Calculations on the (001) surface plane of HfGa2-type TiAl₂ (6.0 Å slab) with LDA yield a density of states within about 0.2 eV of the Fermi energy of 0.418 states/eV per atom.

With PBE, we obtain for the (100) surface of ZrTiN [Pmn21] (6.3 Å film) a density of states within about 0.2 eV of the Fermi energy of 0.997 states/eV per atom.